First-principles data

MgCu9Sn2 [C2/m] by HSE -> electronic density of states near the Fermi level (within about 0.4 eV) 0.265 states/eV per atom
Au3Sb2 [R-3m] by HSE -> theoretical energy band gap 0.0 eV
Ga₂TeSe [P6₃mc, no. 186] by HSE06+D3 -> lattice parameter along the a axis 3.922 Å, c-axis length 16.77 Å, density 5.144 g cm⁻³, mean distance to the closest neighbouring atom 2.506 Å, mean layer spacing 8.384 Å
NbV₄Mn₅ intermetallic [P4/mmm, no. 123], (110) surface plane, t_film = 4.1 Å by r²SCAN (remark: doubtful) -> magnetization M 0.5 μB per atom
GaAl₄P₄As [Imm2, no. 44], (010) surface plane, t_film = 9.7 Å by HSE -> theoretical Eg (direct) 2.151 eV
TaPt2Si3 [Pmc21], (110) surface, 10.0 Å film by GGA-PBEsol -> WF 4.9 eV
Rh₆PtGa intermetallic [C2/m, no. 12] by optB88-vdW -> electronic density of states near the Fermi level (within about 0.4 eV) 1.241 states/eV per atom
Li2CaPbCl6 [R3], neutral Pb-on-Li antisite (site 2 of 2), 30-atom cell, from the pure elements by LDA (remark: doubtful: it includes the strain energy of another functional's geometry) -> formation energy E_f 3.2 eV
Pt₃TeSSe₄ [P3m1, no. 156], point defect Cl_{Se} (site 4 of 4), on 1 of 16 sublattice sites by r²SCAN (remark: doubtful: it includes the strain energy of another functional's geometry) -> ΔE_sub 0.4 eV
Pb₂STe [R3m, no. 160], (112̄0) surface plane, t_film = 12.8 Å by HISS -> theoretical Eg (direct) 1.874 eV
HfNbC [Cm] by PET-OMat-S (machine-learned potential) -> volume 15 Å^3/atom
tantalum vanadium oxide TaVO₅ [Pnma, no. 62], point defect Re_{Ta}, on 1 of 4 sublattice sites by B3LYP (remark: doubtful: the moment doesn't fit the electron count, so bands are partly filled on this k-mesh) -> theoretical widest band gap in the vicinity of the Fermi level 1.768 eV, theoretical E_gap (HOMO-LUMO) 0.000 eV, net μ_spin per cell 1.5 Bohr magnetons, largest local spin magnetic moment μ_spin 0.649 Bohr magnetons
Ti₄FePd₃ intermetallic [P4/mmm, no. 123], (110) surface plane, t_film = 10.0 Å by r²SCAN -> WF 4.1 eV
Ba₂Pd₆SiP [R3̄m, no. 166], neutral point defect V_{Pd}, supercell size: 30 atoms, reference: pure elements by r²SCAN -> formation energy E_f 1.1 eV
copper tin oxide CuSnO₂ [P4mm, no. 99] by LDA -> electronic density of states near the Fermi level (within about 0.4 eV) 0.547 states/eV per atom
La2Cu2GeSn [P-6m2], (11-20) surface, 6.6 Å film by GGA-PBEsol -> electronic density of states near the Fermi level (within about 0.2 eV) 0.928 states/eV per atom
Al₆NP₄As [Pm, no. 6], neutral point defect V_{Al} (site 4 of 6), 48-atom host supercell by PBEsol+D3(BJ) (remark: doubtful: the moment doesn't fit the electron count, so bands are partly filled on this k-mesh) -> net μ_spin per cell 1.216 Bohr magnetons, largest local spin magnetic moment μ_spin 0.171 Bohr magnetons
SrCa₂Au intermetallic [P4mm, no. 99] by PET-MAD-S 1.6 (machine-learned potential) -> lowest optical phonon frequency at Γ (imaginary shown as negative) 67.13 cm^-1
MgFeRhPt [F-43m], (110) surface, 8.6 Å film by GGA-PBEsol -> magnetization M 1.0 μB per atom
Hf2IrCo2 [P4/mbm], (100) surface, 9.9 Å film by GGA-PBEsol -> γ_surf 2.5 J m⁻²
Zr4MoIr3 [I4/mmm], Co substituting for Ir (site 2 of 2), 1 in 12 by GGA-PBEsol -> ΔE_sub 1.1 eV
Hf₃S₂Se₃Te [Cm, no. 8], nanosheet, N = 2 layers by r²SCAN+D3(BJ) -> theoretical Eg (direct) 0.638 eV
ScIrSn intermetallic [P6̄2m, no. 189] by GGA-PBEsol (remark: without LO-TO splitting) -> highest optical phonon frequency at Γ 247 cm^-1
titanium iridium germanide Ti₂IrGe₂ [P4/mnc, no. 128], (100) surface plane, t_film = 6.4 Å by SOGGA -> theoretical energy band gap 0.0 eV
yttrium scandium aluminum nitride YSc₄AlN₆ [Pmm2, no. 25], neutral point defect V_{N} (site 2 of 6), supercell size: 48 atoms, reference: pure elements by r²SCAN+D3(BJ) -> formation energy E_f 3.2 eV
Ta₅C₂N₃ [P6̄m2, no. 187], neutral point defect V_{N} (site 2 of 2), 40-atom host supercell by r²SCAN -> mean radial shift ⟨Δr⟩ of the defect's first neighbours (negative if inward) 0.023 Å, greatest distance moved by any host atom 0.023 Å
2H-BaNiO₃, point defect Sr_{Ba}, on 1 of 6 sublattice sites by mBJ -> theoretical widest band gap in the vicinity of the Fermi level 2.698 eV, theoretical E_gap (HOMO-LUMO) 2.698 eV
TiS2 [I41/amd] by r²SCANh -> theoretical widest band gap in the vicinity of the Fermi level 0.243 eV, theoretical E_gap (HOMO-LUMO) 0.243 eV [experimental value: TiS2 (P-3m1): band gap 0.2 eV (approximate, degenerate semiconductor)]
RhCoPt₂ intermetallic [R3̄m, no. 166], (112̄0) surface plane, t_film = 5.4 Å by GGA-PBEsol -> γ_surf 2.5 J m⁻²
In2Sb2S3Te3 [R3m], P substituting for S (site 3 of 3), 1 in 12 by r²SCAN+D3(BJ) -> ΔE_sub 1.9 eV
anticotunnite Li₂O, (010) surface plane, t_film = 7.7 Å by r²SCAN -> ionization potential (IP) 4.1 eV
MgZrPdCu intermetallic [F4̄3m, no. 216], (110) surface plane, t_film = 13.6 Å by LDA (remark: doubtful: it includes the strain energy of another functional's geometry) -> γ_surf 1.6 J m⁻²